Calculated properties

LiLaBi2 [P4/nmm], (100)-oriented surface, 9.1 Å film; r²SCAN; DOS within ~0.2 eV of E_F: 0.388 states/eV per atom
Sr2ZrTiO6 [I4/m], Sc substituting for Ti, 1 in 4; PBEsol+U; calculated widest DOS gap near the Fermi level E_F: 2.953 eV; calculated energy gap between occupied and unoccupied states: 0.000 eV
In3Al2As3Sb2 [Cm]; GGA-PBE; a-axis lattice constant: 7.586 Å; unit-cell parameter b: 4.380 Å; length of lattice vector c: 18.11 Å
NaReO4 [I4_1/a], N atom occupying an O lattice site, 6.25% N; r²SCAN; a-axis lattice constant: 5.337 Å; length of lattice vector c: 11.67 Å; average distance from the dopant site to its nearest neighbor: 1.791 Å; ΔV/V (per-atom volumes): 0.474 %